First-principles data

compound  case  functional  remark  ⁷¹Ga quadrupole coupling constant (C_Q) [MHz]
amorphous InGaZnO4 of low density (5.53 g/cm³)  Ga atom (bonded to 4 O at 1.80 to 1.88 Å), defect-free, quenched sample 2  r2SCAN with semicore states  such values missed their lab check; a learned potential made the glass  -21.9